DFT results

alpha-germanium selenide, beryllium at the germanium position (Be_Ge), 1 out of 16 | rVV10 | length of lattice vector a: 11.27 Å | lattice parameter b: 3.912 Å | c lattice constant: 4.542 Å | average distance from the dopant site to its 3 nearest neighbors: 2.172 Å | per-atom volume change ΔV/V0: -0.301 %